{"compound": "monoclinic HfO2", "space_group": "P21/c", "system": "calculated at 600 K", "method": "r²SCAN", "frequency below which phonons contribute 50% of κL [cm^-1]": 81, "frequency below which phonons contribute 90% of κL [cm^-1]": 357}
{"compound": "Cl2Nd2O7Ta2", "space_group": "C2/m", "system": "calculated at 300 K", "method": "r²SCAN", "frequency below which phonons contribute 50% of κL [cm^-1]": 67, "frequency below which phonons contribute 90% of κL [cm^-1]": 223}
{"compound": "Co3MnO8", "space_group": "R-3m", "system": "calculated at 600 K", "method": "r²SCAN+U+rVV10", "frequency below which phonons contribute 50% of κL [cm^-1]": 127, "frequency below which phonons contribute 90% of κL [cm^-1]": 294}
{"compound": "BaCrFSe2", "space_group": "P21/m", "system": "calculated at 300 K", "method": "r²SCAN", "frequency below which phonons contribute 50% of κL [cm^-1]": 42, "frequency below which phonons contribute 90% of κL [cm^-1]": 127}
{"compound": "Cu4TiTe4", "space_group": "I-42m", "system": "at 300 K", "method": "r²SCAN", "frequency below which phonons contribute 50% of κL [cm^-1]": 29, "frequency below which phonons contribute 90% of κL [cm^-1]": 62}
{"compound": "N10Si7Sr", "space_group": "Pc", "system": "calculated at 600 K", "method": "r²SCAN", "frequency below which phonons contribute 50% of κL [cm^-1]": 299, "frequency below which phonons contribute 90% of κL [cm^-1]": 606}
{"compound": "AlPSe", "space_group": "C2/m", "system": "at 300 K", "method": "r²SCAN+rVV10", "frequency below which phonons contribute 50% of κL [cm^-1]": 57, "frequency below which phonons contribute 90% of κL [cm^-1]": 144}
{"compound": "tetragonal ZrOS", "space_group": "P4/nmm", "system": "at 600 K", "method": "r²SCAN", "frequency below which phonons contribute 50% of κL [cm^-1]": 135, "frequency below which phonons contribute 90% of κL [cm^-1]": 462}